compound; space group; system; method; remark; defect formation enthalpy ΔHf [eV]
tantalum tungsten nitride TaW2N3; P-6m2, #187; neutral Ta vacancy, 24-atom cell, from the pure elements; PBE; -; -0.01
MoS2Se2V; P3m1, #156; neutral Se vacancy (next to 3 V), 24-atom cell, from the pure elements; PBE+D3(BJ); -; 1.78
tungsten nitride WN; P6_3/mmc, #194; neutral W vacancy (site 2 of 2), 32-atom cell, N-rich; vdW-DF; doubtful: it includes the strain energy of another functional's geometry; -3.24
orthorhombic Sb2Se3; -; neutral Sb vacancy (6-fold site), 40-atom cell, Sb-rich; PBE+D3(BJ); -; 2.73
Ge2SiN4; Pm; neutral Si-on-Ge antisite (site 2 of 4), 28-atom cell, from the pure elements; PBEsol; -; -2.61
ordered HfSe1.5Te0.5; P3m1, #156; neutral Se vacancy (site 3 of 3), 24-atom cell, from the pure elements; PBE+D3(BJ); -; 4.03
Ca4In2N; I41/amd; neutral C interstitial, 28-atom cell, from the pure elements; LDA; doubtful: it includes the strain energy of another functional's geometry; 2.35
magnesium lithium nitride MgLiN; Imm2, #44; neutral H interstitial, under -2.4% of biaxial strain in the (110) plane, 24-atom cell, from the pure elements; PBE; -; 1.80
As2BIn4Sb3; Cm, #8; neutral In on the As site (site 2 of 2), 30-atom cell, from the pure elements; PET-OMAD-S (machine-learned potential); -; 1.87
Ge2SbTe5Y; P3m1, #156; neutral Te vacancy (next to 6 Ge), 36-atom cell, from the pure elements; MACE-MPA-0 (machine-learned potential); doubtful: it includes the strain energy of another functional's geometry; 2.18
scandium bismuth oxide Sc3BiO6; R3, #146; neutral Sc vacancy (site 1 of 3), 40-atom cell, from the pure elements; PW91; doubtful: it includes the strain energy of another functional's geometry; 11.35
rock-salt CTa; Fm-3m, #225; neutral Ta vacancy, 32-atom cell, C-rich; PBE; doubtful: it includes the strain energy of another functional's geometry; 2.79
beta-Mg2Si; -; neutral Mg on the Si site, 24-atom cell, Si-rich; PET-OMat-S (machine-learned potential); -; 2.54
ordered Hg0.5Zn0.5S; Cm, #8; neutral S vacancy (next to 3 Hg and 1 Zn), under +0.5% of biaxial strain in the (10-10) plane (on the ordered crystal's own axes), 32-atom cell, from the pure elements; PBE; doubtful: it includes the strain energy of another functional's geometry; 0.26
nickel sulfide NiS; P4_2/mmc, #131; neutral S vacancy, 32-atom cell, S-rich; RPBE; doubtful: it includes the strain energy of another functional's geometry; 2.07
gallium aluminum oxide GaAlO3; R3c, #161; neutral Al vacancy, 40-atom cell, from the pure elements; MACE-MPA-0 (machine-learned potential); -; 12.01